Within LDA on r2SCAN+rVV10 geometries, an unsupported w-ZnO(0001) film (P6_3mc, 10 cation layers) (2×2 slab, F⁻ on the positive side and H⁺ on the negative side, each at a coverage of 2 per 36 Å²) (remark: not checked against measurements; sensitive to the arrangement of H) is found to have a vacuum level at the polarization's positive face minus that at its negative face of 2.52 eV.
Within r2SCAN on r2SCAN+rVV10 geometries, reacted XeF2 (split into Xe (with no bond to the surface) and 2 × F (on Si)) on silicon (100) surface (2×1) whose dimers each carry one hydrogen atom and one NH$_2$ group, with all the groups on the same side of the row (surface coverage 0.85 nm⁻²) (remark: other products may be lower) is found to have a shift of the vacuum level by the adsorbate (relative to the adsorbate-free surface) of 0.13 eV.
A F$_\text{i}$ center in rocksalt CTa (space group Fm$\bar{3}$m) (in the lowest-lying minimum on its diffusion path) was studied in PBEsol (remark: not checked against measurements), where its relaxation volume equals 12.5 Å³.
A Zn atom (bonded to 5 O; to 4 O without the defect; 3.59 Å from the defect) at interstitial H (charge -1; as a hydroxyl; nearest metals Zn at 2.4 Å, Ga at 2.5 Å, Ga at 2.6 Å, Zn at 2.7 Å and Ga at 3.0 Å) in amorphous Ga-Zn oxide (Ga:Zn = 1:1) was studied in r2SCAN (remark: such values missed their lab check; a learned potential made the glass; metals trap two of the electrons; includes a lasting rearrangement of the glass), where its quadrupole coupling C_Q of ⁶⁷Zn equals 29.0 MHz and its field-gradient asymmetry η equals 0.34.
An Os$_\text{Ti}$ center in rutile (O$_2$Ti) (charge +3, spin 1/2, about D2h symmetry, nucleus: O with 3 Ti at 1.93 to 2.00 Å, 3.5 Å from the atom with the most spin, mean of 4 alike) was studied in HSE06 (remark: the sign means little, as η is near 1), where its quadrupole coupling eQVzz/h of ¹⁷O equals 1.52 MHz and its field-gradient asymmetry η equals 0.96.
Mg on Si's site next to interstitial F in 4H-SiC (space group P63mc) (4H polytype, charge -1, C1 but nearly Cs symmetry, local vibrational mode: the 2nd highest of 6 found about its light atoms, mostly of atoms other than the defect's F and Mg) was studied in r2SCAN (remark: the structure changed as it relaxed; further local modes may be missing; may lie within the host's longitudinal optical band), where its isotope shift of the harmonic wavenumber (¹³C in place of ¹²C at a C 2.08 Å from the defect's Mg) equals -18.8 cm-1.
The band of the antisymmetric deformation of CH3 bonded to Si (6 modes per cell) at the reacting site after the step O-H* + SiMe3(NMe2) → O-SiMe3* + HNMe2 on hydroxylated bixbyite-type Y$_2$O$_3$(111) (3.1 bridging OH nm⁻²) (slab model with a cell area of 1.9 nm²) was studied in rev-vdW-DF2 (remark: such values missed their lab check in r2SCAN+rVV10; the product may have lower forms), where its harmonic wavenumber (intensity-weighted mean) equals 1421 cm-1.
An In atom (bonded to 5 O at 2.05 to 2.25 Å) in In-Ga-Zn oxide (amorphous, 5:1:3 metal atomic ratio) (non-defective cell, melt-quench realization 5) was studied in LAK on r2SCAN geometries (remark: such values missed their lab check, which had only other elements; a learned potential made the glass), where its quadrupole coupling C_Q of ¹¹⁵In equals 244 MHz.
An Os$_\text{In}$ center in bixbyite In$_2$O$_3$ (space group Ia$\bar{3}$) (In sublattice position coordinated by 6 O atoms, mean separation 2.18 Å, total spin magnetization 2 μB (charge state +3), 3 μB (charge state +2), metastable state of the +3 defect) was studied in DD-r2SCAN, where its mass-weighted displacement ΔQ between the charge states (+3/+2) equals 1.93 amu^½ Å and its largest displacement of an atom between the charge states (+3/+2) equals 0.12 Å.
Within harmonic transition-state theory on r2SCAN+rVV10//rev-vdW-DF2, the reaction WO(C$_2$H$_5$)F$_3$* + H* → WOF$_3$* + C$_2$H$_6$* on the W(110) surface (remark: the same calculation in rev-vdW-DF2 missed its lab check on barriers) is found to have a log10 of the forward rate constant in s⁻¹ (200 °C, per site at unit coverages) of -0.7, a log10 of the forward rate constant in s⁻¹ (300 °C, per site at unit coverages) of 1.8, a log10 of the forward rate constant in s⁻¹ (400 °C, per site at unit coverages) of 3.6 and a log10 of the backward rate constant in s⁻¹ (300 °C, per site at unit coverages) of 0.9.
Within LAK on r2SCAN geometries, the O atom (of those within 4 Å) whose 1s level changes most at interstitial H (charge -1) in amorphous In-Ga oxide (In:Ga = 1:5) (remark: such values missed their lab check; a learned potential made the glass; some sites include a lasting rearrangement of the glass; most sites probably have a lower form) is found to have a size of the quadrupole coupling C_Q of ¹⁷O (mean over the 8 sites where it's bonded to 1 In and 2 Ga) of 5.32 MHz and a size of the quadrupole coupling C_Q of ¹⁷O (mean over the 5 sites where it's bonded to 1 In and 3 Ga) of 2.73 MHz.
Within optB88-vdW//rev-vdW-DF2, ligand loss from Ir(acac)(CH$_3$C(O)CHC(CH$_2$)O)* to give Ir(acac)* and CH$_3$C(O)CHC(CH$_2$)O* on Ir(100) (acac: acetylacetonate) (remark: the same calculation in rev-vdW-DF2 missed its lab check; the barrier may be far too high, as the path may not begin at the reactant's lowest pose) is found to have an activation barrier from the adsorbed reactant of 1.08 eV.
Re on Mo's site in amorphous MoN (mean over sites) was studied in PBEsol on r2SCAN geometries (remark: not checked against measurements; a learned potential made the glass; sites were chosen for an easy hop of the host's atom), where its barrier to hop into a neighbouring Mo vacancy equals 1.37 eV.
A C atom (bonded to H and 2 C) of intact adsorbed hexafluoroacetylacetone (enol) on F-terminated amorphous HfO$_2$ (6.7 F nm⁻²) (surface coverage 0.84 nm⁻²) was studied in PBEsol ΔSCF on r2SCAN+rVV10 geometries (remark: not checked against measurements; one small patch, and a learned potential made the glass; the surface is metastable, as it has a lower form; a bond of the surface opens), where its core-level C 1s binding-energy shift (relative to C bonded to H and 2 C in gaseous Hhfac) equals -1.34 eV.
Within r2SCAN+rVV10, the reaction Ge-O + HCl → Ge-Cl + H-O of one molecule with one Ge-O bond in non-crystalline GeO$_2$ (before reaction, molecule next to a 1.75 Å scissile bond chosen as representative, where the attacked germanium has 4 O ligands and the leaving oxygen binds 2 Ge at 126° to the bond) (remark: a learned potential made the glass) is found to have a Bader charge of the attacked Ge of 2.51 e, a Bader charge of the leaving O of -1.23 e, a Bader charge of the molecule's Cl of -0.39 e and a Bader charge of the transferred H of 0.39 e.
Within r2SCAN, Ti substitution for Ni at the (111) TB in MnP-type NiSi (solute swapped for a Ni atom 0.8 Å from the plane of the boundary, one per 1.14 nm² of boundary area) (remark: not checked against measurements) is found to have a segregation energy from a substitutional site in bulk NiSi (negative if bound) of -1.10 eV.